DFT results

Crystal & Symmetry & Method & Remark & Energy relative to the composition-weighted average of PbF$_{2}$ and CdF$_{2}$ in their Fm$\bar{3}$m forms [meV/atom] \\
\hline
CdPbF$_{4}$ & #123 & PBEsol & doubtful: the cell and its end members may not have kept one structure & 14.81 \\